Calculated properties

bare W(110), one impact of a neutral 5 eV H atom, incident along the normal, on a line that passes 0.87 Å from W at the top and 0.84 Å from W 2.1 Å below the top, slab at 0 K, depths below the host's highest atom, negative above it by r²SCAN molecular dynamics (remark: one trajectory, not a mean; leaves out the loss to the electrons, which may be larger) → distance from the projectile to the nearest atom at 9.5 fs 1.46 Å, distance from the projectile to the nearest atom at 11.5 fs 1.32 Å, distance from the projectile to the nearest atom at 16.7 fs 1.58 Å, distance from the projectile to the nearest atom at 21.9 fs 2.63 Å, distance from the projectile to the nearest atom at 29.7 fs 3.38 Å, distance from the projectile to the nearest atom at 35.8 fs 3.83 Å
Ge(100)-(2×1):Cl with one Cl per dimer Ge atom, one impact of a neutral 25 eV Ar atom, normal incidence, impact parameter 0.90 Å to Cl (2.0 Å above the top) and 0.65 Å to Ge (at the top), slab at 0 K, depths below the host's highest atom, negative above it by r²SCAN molecular dynamics (remark: one trajectory, not a mean) → distance from the projectile to the nearest atom at 1.2 fs 3.68 Å, distance from the projectile to the nearest atom at 7.1 fs 3.06 Å, distance from the projectile to the nearest atom at 13 fs 2.45 Å, distance from the projectile to the nearest atom at 19.3 fs 1.92 Å, distance from the projectile to the nearest atom at 25.1 fs 1.71 Å, distance from the projectile to the nearest atom at 26.9 fs 1.74 Å
Si(100)-(2×1):F with one F per dimer Si atom, one impact of a neutral 75 eV Ar atom, polar angle 0°, aim offset 0.1 Å from the middle of the largest open gap between the top atoms, incoming line 1.89 Å from Si (1.2 Å below top) and 0.15 Å from Si (2.5 Å below top), 0 K substrate, depths below the host's highest atom, negative above it by r²SCAN molecular dynamics (remark: one trajectory, not a mean) → distance from the projectile to the nearest atom at 21.3 fs 1.97 Å, distance from the projectile to the nearest atom at 25.1 fs 1.39 Å, distance from the projectile to the nearest atom at 26.9 fs 1.27 Å, distance from the projectile to the nearest atom at 87.1 fs 2.88 Å, distance from the projectile to the nearest atom at 211.9 fs 2.28 Å, distance from the projectile to the nearest atom at 336.9 fs 3.01 Å
hydroxylated monoclinic HfO2(-111) with 2.3 terminal OH and 2.3 bridging OH per nm², after 3.1 exchanges per nm² of OH for Cl, one impact of a neutral 25 eV Ar atom, normal incidence, aimed 0.1 Å from the highest Hf atom, on a line passing 1.87 Å from O at the top and 0.10 Å from Hf 1.0 Å below the top, slab at 0 K, depth measured below the host's highest atom, negative above it by r²SCAN molecular dynamics (remark: one trajectory, not a mean) → distance from the projectile to the nearest atom at 36.8 fs 1.73 Å, distance from the projectile to the nearest atom at 47 fs 2.64 Å, distance from the projectile to the nearest atom at 56 fs 2.92 Å, distance from the projectile to the nearest atom at 65 fs 3.27 Å, distance from the projectile to the nearest atom at 74 fs 3.70 Å